Computed values

compound  system  method  remark  ΔE_rxn (species adsorbed separately) [eV]
H2O2(ads) → OOH(ads) + H(ads) on Rh(111) at a CO precoverage of 9.9 nm⁻²  slab area 1.01 × 10⁻¹⁴ cm² per cell  rev-vdW-DF2  not checked against measurements; an adsorbed state may be short-lived  0.45